DFT results

We ran r2SCAN on interstitial Ag in YTa3N6 (P21/m) (remark: may include the filling of a band, with the framework broken) and found that its binding energy of an extra silver atom to the host lattice is -4.81 eV. We ran r2SCAN on a P interstitial (P_i) in beta-zirconium monosilicide and found that its binding energy of an extra phosphorus atom to the host lattice is -3.04 eV, its ΔV_rel(P_i) is 20.5 Å^3 and its change in total cell magnetisation on addition of one phosphorus atom is 0.00 μ_B. We ran r2SCAN on GdPdZn (No. 189) (remark: the magnetic order is undecided) and found that its net spin moment is 0.00 μ_B/atom. We ran r2SCAN on ZnSc8In4O18 (No. 147) (spin-restricted) and found that its volumetric mass density is 5.09 g cm⁻³ and its cohesive energy Ec is 5.93 eV atom⁻¹. When SrGaGe (No. 194) is calculated with r2SCAN+rVV10, the ΔHf is -0.65 eV atom⁻¹. When Hf16Mo16C32O (R3m) (no spin) is calculated with r2SCAN, the ΔHf is -0.47 eV atom⁻¹. When the TiTaC2(10-14) surface (No. 166) is calculated with RPBE, the hydrogen adsorption energy calculated with the RPBE functional is 0.17 eV, the nitrogen adsorption energy calculated with the RPBE functional is 0.47 eV and the hydrogen adsorption energy minus nitrogen adsorption energy calculated with the RPBE functional is -0.30 eV. We ran r2SCAN on the (10-10) surface of Hf3SnN2 (P63/mmc) and found that its surface energy is 1.59 J m⁻². We ran r2SCAN on the (100) surface of Ag2MoO4 (Fd-3m) and found that its surface energy is 0.44 J m⁻². We ran r2SCAN+rVV10, against HSE06's band edges on interstitial H in B2CS (I-42d) and found that its depth of the defect's deepest level from the nearer band edge is 0.70 eV, its donor level below the CBM is 0.70 eV, its acceptor transition level relative to the valence band maximum is 1.51 eV and its formation energy of H_i⁺ at the VBM is 1.68 eV. When Ba2Y2Zn8O13 (No. 8) is calculated with DD-RSH-CAM with spin-orbit coupling, the theoretical difference between the lowest direct and fundamental band gaps (E_dir − Eg) in DD-RSH-CAM is 0.00 eV. We ran r2SCAN+rVV10 on the YSb3Se6(1 0 0) surface (No. 11) and found that its surface energy is 0.27 J m⁻². We ran HSE06 on Sr3Zr2O7 (Ccce) and found that its theoretical energy gap is 5.47 eV. We ran r2SCAN+rVV10 on Cu8Hg3WSi4Te8Se8 (No. 5) (remark: the magnetic order is undecided) and found that its net spin moment is 0.06 μ_B/atom. We ran r2SCAN+rVV10 on the orthorhombic indium monosulfide(1 3 0) surface and found that its surface energy is 0.71 J m⁻². When Sm2OSe2 (No. 14) is calculated with r2SCAN+rVV10, the volumetric mass density is 7.11 g cm⁻³ and the energy relative to the most stable decomposition products is 10 meV atom⁻¹. When Y4TiN4 (No. 87) (face: (0 0 1)) is calculated with r2SCAN, with faces that a learned potential relaxed and DFT didn't, the E_f (5 nm NP, from slabs relaxed by MLIP, not DFT) is -1.445 eV atom⁻¹. We ran DD-RSH-CAM, as a correction to r2SCAN on the NaCl-type barium polonide(1 0 0) surface and found that its DD-RSH-CAM electron affinity is 2.37 eV and its E_vac − E_VBM (DD-RSH-CAM, lowest-energy surface) is 4.81 eV. When a F interstitial (F_i) in Ni13Pt2 (No. 2) is calculated with r2SCAN (remark: with the framework broken), the binding energy of an extra fluorine atom to the host lattice is 1.94 eV. We ran r2SCAN on HgS2O7 (No. 2) and found that its volumetric mass density is 4.11 g cm⁻³, its energy relative to the most stable decomposition products is 6 meV atom⁻¹ and its cohesive energy Ec is 3.77 eV atom⁻¹. We ran r2SCAN on the BaMg6Zn4(21-30) surface (No. 187) and found that its surface energy is 0.79 J m⁻². When the CsCl-type YRh(1 1 1) surface is calculated with LDA, the surface energy is 1.67 J m⁻². When FePd2Cu (No. 123) is calculated with r2SCAN, the largest site-resolved magnetic moment is 3.35 μ_B, the magnetization is 0.81 T, the absolute spin polarisation at the Fermi level is 56 % and the E(lowest non-FM order) − E(FM) is 6 meV per magnetic atom. When Hf3Ge (No. 86) is calculated with r2SCAN, the mean atomic volume is 20.2 Å^3/atom. We ran DD-r2SCANH with spin-orbit coupling on ScSe2 (No. 12) and found that its theoretical energy gap is 0.99 eV. We ran r2SCAN on Li7Cd2 (No. 164) and found that its net spin moment is 0.00 μ_B/atom. When beta-Ca2SiO4 (P21/c) is calculated with DD-r2SCANH, the DD-r²SCANH direct–fundamental gap difference Eg,dir − Eg is 0.00 eV. When Ti3NbSn2C2 (No. 156) is calculated with r2SCAN+rVV10, the incompressibility is 158 GPa. We ran r2SCAN on LuPd2Cu (No. 62) and found that its ΔHf is -0.64 eV atom⁻¹. We ran r2SCAN+rVV10 on La10Sn3Sb3 (No. 189) and found that its volumetric mass density is 6.54 g cm⁻³, its energy relative to the most stable decomposition products is 10 meV atom⁻¹, its cohesive energy Ec is 4.83 eV atom⁻¹ and its D(EF) is 0.65 per eV per atom. We ran HSE06 with spin-orbit coupling where it matters, at 300 K on Ag2CdGeTeSe3 (No. 8) and found that its hole density-of-states effective mass (HSE06) is 0.52 m_e. We ran rVV10 on β-gallium(II) sulfide and found that its ΔHf is -0.67 eV atom⁻¹. When it is measured, the formation enthalpy is -194.1 kJ/mol (298 K).